{"compound": "Ti3CTe", "space_group": "I4/mcm", "method": "r2SCAN+rVV10", "volume [Å³/atom]": 15.3}
{"compound": "Tc4Os3Al", "space_group": "P4/mmm", "method": "r2SCAN", "volume [Å³/atom]": 14.1}
{"compound": "MgZn2Se3", "space_group": "Cmc21", "method": "r2SCAN", "volume [Å³/atom]": 23.9}
{"compound": "V3O7", "space_group": "C2/c", "method": "r2SCAN+U", "volume [Å³/atom]": 12.2}
{"compound": "AuAlWO6", "space_group": "P-1", "method": "r2SCAN", "volume [Å³/atom]": 11.9}
{"compound": "RbBeSb", "space_group": "I4/mmm", "method": "r2SCAN", "volume [Å³/atom]": 45.0}
{"compound": "Bi2ZnZrO6", "space_group": "P-3m1", "method": "r2SCAN+rVV10", "volume [Å³/atom]": 16.6}
{"compound": "LiV4TlC42S8", "space_group": "P3", "method": "r2SCAN", "volume [Å³/atom]": 12.7}